rev-vdW-DF2 predicts that the reaction Ir(EtCp)(CO)2* → Ir(cyclo[C(CHCH3)CHCHCHCH])(CO)2* + H* on Ir(111) precovered with 1.9 (EtCp) per nm² (1.61 nm² cell) (remark: this method missed its lab check on clean surfaces' barriers) has an energy of the transition state relative to the gas-phase reactant of -2.50 eV and an energy of the transition state less that on the clean surface, both relative to the gas of 0.56 eV. DFT (r2SCAN) predicts that iridium diffusing by the vacancy mechanism in HfN in Fm-3m (substitutional on the N site, paired with a N vacancy, chemical potentials limited by the elemental phases or spontaneous vacancy formation, competing compounds neglected) (remark: this method missed its lab check; diffusion in real samples may be far faster) has an activation energy of diffusion with equilibrium vacancies (Hf-rich) of 3.21 eV and an activation energy of diffusion with equilibrium vacancies (N-rich) of 4.10 eV. LAK on r²SCAN geometries predicts that an O atom (neighbours Ga at 1.81 Å (which has 4 O), Ga at 1.86 Å (4 O), In at 2.25 Å (4 O); 2.67 Å from the defect) at an O vacancy holding one H (charge -1; as H on metal; the missing O was bonded to 1 In, 1 Ga and 1 Zn; nearest metals Zn at 1.7 Å, Ga at 1.9 Å, In at 2.6 Å, Ga at 3.0 Å and Ga at 3.4 Å) in In-Ga-Zn oxide (amorphous, 1:2:1 metal atomic ratio) (remark: such values missed their lab check; a learned potential made the glass; it may ionize in a larger cell; metals trap two of the electrons, and in HSE06 such forms are almost never as stable as charge +1) has a quadrupole coupling C_Q of ¹⁷O of 5.27 MHz and a field-gradient asymmetry η of 0.62. r²SCAN+rVV10 gives the Al(111)/wz-Al0.67Sc0.33N(0001)/Al(111) heterostructure under short-circuit conditions (8 cation planes thick, ordered alloy with zigzag chains of the rarer cation, fcc Al strained to fit the film, abrupt single-domain model, polarized from bottom to top, with one N vacancy in the outermost layer at the bottom interface, one per 55 Å², neutral cell, planes counted from the interface that the polarization points away from) (remark: not checked against measurements; an electrode reconstructed) a density of states at the Fermi level in cation plane 1 of 0.050 per eV per cation, a density of states at the Fermi level in cation plane 2 of 0.0049 per eV per cation, a density of states at the Fermi level in cation plane 3 of 0.00076 per eV per cation, a density of states at the Fermi level in cation plane 4 of 0.00013 per eV per cation, a density of states at the Fermi level in cation plane 5 of 0.00016 per eV per cation and a density of states at the Fermi level in cation plane 6 of 0.00089 per eV per cation.